Formula, Space group, System, Functional, Remark, Result
gallium(III) sulfide, "Imm2, #44", "point defect P_S, Wyckoff 4d, x = 0, y = 0.33, z = 0.24", r²SCAN with HSE06 band edges, further charges may be stable, free-to-bound emission linewidth at 300 K (electron capture in charge state 0) 0.33 eV
Sr₃MoN₄, "C2/c, #15", "point defect V_Sr (q = 0), at (0.19, 0.47, 0.8), Wyckoff 8f, μ_Sr at the Sr-rich limit", DFT (r2SCAN), -, defect formation enthalpy ΔHf 5.58 eV
Au₃NbTe₄, "P-43m, #215", point defect V_Te, r²SCAN+rVV10 with HSE06 band edges, -, number of unpaired electrons (q = 0) 0.00; number of unpaired electrons (q = -1) 1; number of unpaired electrons (q = -2) 0.00
Tl₃B₃S₁₀ (1 1 2), "P-1, #2", "terminated by 2 S over 2 S and S, from the bulk band edges", hybrid DFT (HSE06), -, electron affinity 3.26 eV